When the reaction Si-O + H2O → Si-OH + H-O of one molecule with one Si-O bond in amorphous SiO_x network with stoichiometry x = 1.5 (represented by Si44O66) (single typical site, bond length 1.64 Å, target Si coordination: 4 O, leaving O coordination: 2 Si, bond angle at O: 124°, molecule alongside but not yet reacted) is calculated with r2SCAN+rVV10 (remark: the glass is a bond-switching model), the Bader atomic charge Q of the attacked silicon centre is 3.25 e, the Bader charge of the leaving oxygen is -1.64 e, the q_Bader(O of the molecule) is -1.28 e and the Bader charge of the transferred hydrogen is 0.63 e.
We ran LAK on r2SCAN geometries on a Ga atom (neighbours O at 1.84, 1.85 and 1.94 Å; H at 1.58 Å; nearest metal Ga at 3.02 Å; 1.58 Å from the defect) at an O vacancy holding one H (charge -1; as H on metal; the missing O was bonded to 2 Ga and 1 Zn; nearest metals Ga at 1.8 Å, Zn at 2.0 Å, Ga at 2.8 Å, Zn at 3.1 Å and Zn at 3.6 Å) in amorphous InGaZnO4 of low density (5.24 g/cm³) (remark: such values missed their lab check; a learned potential made the glass; it may ionize in a larger cell; metals trap two of the electrons, and in HSE06 such forms are almost never as stable as charge +1; the sign means little, as η is near 1) and found that its ⁷¹Ga quadrupolar coupling constant C_Q is 18.4 MHz and its quadrupole asymmetry parameter η is 0.97.
When the gas-phase DI process e⁻ + YCl3(CO) → 2e⁻ + YCl3⁺ + CO is calculated with CCSD(T)//ωB97X-D3(BJ) (remark: not checked against measurements), the thermodynamic threshold (T = 0 K) is 11.33 eV.
When an O atom (bonded to 1 In and 3 Zn at 1.94 to 2.18 Å) in amorphous In-Zn-O with In:Zn = 1:3 (quenched, defect-free, sample ID 1) is calculated with r2SCAN with semicore states (remark: such values missed their lab check; a learned potential made the glass), the ¹⁷O NMR quadrupolar coupling parameter C_Q is 3.30 MHz.
We ran PBEsol ΔSCF on HSE06 geometries on a Si atom (bonded to 1 H at 1.49 Å, 2 Si at 2.33 to 2.36 Å and 1 Ge at 2.38 Å; 0.7 Å into the Si0.75Ge0.25 from the interface) in a stack of nitrided SiO2 on Si0.75Ge0.25(110) strained to Si (remark: atoms' shifts narrowly missed their lab check; one small model of the interface; the frozen core made Si's shifts 12% too large in test molecules) and found that its Si 2p BE shift (reference: mean peak position inside the Si0.75Ge0.25) is -0.06 eV, its initial-state component of the silicon 2p chemical shift from the mean peak position inside the Si0.75Ge0.25 is -0.38 eV and its final-state contribution to the Si 2p core-level shift relative to the mean line inside the Si0.75Ge0.25 is 0.32 eV.
When elemental ruthenium (Ru) in Fm-3m, #225 (tensile axis ∥ [100], all other σij = 0) is calculated with RPBE (remark: not checked against measurements; in r2SCAN an instability sets in before the peak), the nominal tensile strain at the stress maximum is 22.5 %.
When an In atom (bonded to 6 O; to 5 O without the defect; 3.07 Å from the defect) at an O vacancy (charge +2; the missing O was bonded to 2 In and 1 Ga; nearest metals In at 2.1 Å, Ga at 2.4 Å, In at 2.8 Å, In at 3.1 Å and In at 3.5 Å) in amorphous In-Ga oxide (In:Ga = 3:1) is calculated with LAK on r2SCAN geometries (remark: such values missed their lab check, which had only other elements; a learned potential made the glass; includes a lasting rearrangement of the glass), the ¹¹⁵In NMR quadrupolar coupling parameter C_Q is 220 MHz.
We ran ωB97M-V//ωB97X-D3(BJ) on the gas-phase ion-pair formation e⁻ + BuPO3H2 → CH3CH2CH2CH2PO2OH⁺ (rearranged) + H⁻ + e⁻ (parent molecule: butylphosphonic acid) (remark: not checked against measurements) and found that its thermodynamic threshold (T = 0 K) is 11.44 eV.
We ran DFT (PBEsol) on the band of the antisymmetric Mo-O stretch of O bonded to Mo (mixed with the bend of OH bonded to Ge; one mode per cell) at the reacting site after the step O-H* + MoO2Cl2 → O-MoO2Cl* + HCl on (OH + H)/Ge(100)-(2×1) with one pair on every dimer and all pairs oriented alike along the row (in-plane cell area of 1.3 nm²) (remark: not checked against measurements; the product may have lower forms; rough, from few k-points) and found that its infrared intensity per cell, sum of the two in-plane polarizations is 170 km/mol.
When carbon on the silicon site in α-quartz silicon(IV) oxide in P3_221, #154 (defect charge -1, electron spin 1/2, point symmetry ~C1) is calculated with r2SCAN on HSE06 geometries (remark: this charge is never the stable one), the sum of C atomic spin populations is 0.67 electrons, the sum of O atomic spin populations is 0.29 electrons and the sum of Si atomic spin populations is 0.03 electrons.
We ran optB88-vdW//r2SCAN+rVV10 on the reaction [C6H6N]* + HfCl4 → Cl* + [C6H6N]HfCl3 at a full inhibitor layer of aniline (bound by aniline → C6H6N* + H*; 4.5 per nm²) on bare C54-TiSi2(001) (1.57 nm² cell) (remark: not checked against measurements; from a constrained structure, not a true saddle; the slab has a lower form) and found that its apparent activation energy relative to the separated reactants is 1.15 eV and its transition-state energy relative to the adsorbed state is 1.64 eV.
When the vacancy–phosphorus complex (V_N–P_N) in gallium mononitride (GaN) (charge 0, spin 1/2, about Cs symmetry, nucleus: Ga with 4 N at 1.94 to 1.96 Å, 5.57 Å from the atom with the most spin, mean of 2 alike) is calculated with PBEsol on HSE06 geometries (remark: the isotropic part lacks core polarization), the ⁶⁹Ga isotropic hyperfine coupling is 46.4 MHz and the ⁶⁹Ga anisotropic hyperfine parameter b (A∥ = a + 2b) is 1.72 MHz.
We ran ωB97X-D3(BJ) on gaseous Si(iPr)3⁺ (singlet, cation of: triisopropylsilicon) and found that its ZPE is 7.725 eV.
When a free-standing (111) film of 5 cation layers cut from cubic P-43m HfO2 (with 2 H2O taken up on each face per 44 Å² cell) is calculated with r2SCAN on r2SCAN+rVV10 geometries (remark: not checked against measurements), the parent bulk phase energy with the monoclinic (P21/c) bulk set to zero is 176.4 meV per cation.
When the reaction RhCp(CO)2* + O* → Rh(CO)2* + cyclo[CH(O)CHCHCHCH]* on Rh(111) precovered with 10.2 O per nm² (1.57 nm² cell) is calculated with optB88-vdW//rev-vdW-DF2 (remark: the same calculation in rev-vdW-DF2 missed its lab check on clean surfaces' barriers; the barrier may be far too high, as the path may not begin at the reactant's lowest pose; the layer rearranges into a higher form than its reference, and a lower one may exist; the barrier may be too low, as DFT didn't follow the whole path; only an estimate, as no saddle converged; the clean surface's cell may differ in width; the clean surface's value is doubtful), the transition-state destabilisation relative to the clean surface, both energies referenced to the gas (positive = less stable) is 2.75 eV.
When gaseous TeH(NCO) (name: hydrido(isocyanato)tellurium) is calculated with ωB97X-D3(BJ), the tellurium–hydrogen distance is 1.649 Å, the tellurium–nitrogen distance is 2.008 Å and the bond angle ∠(H–Te–N) is 91 deg.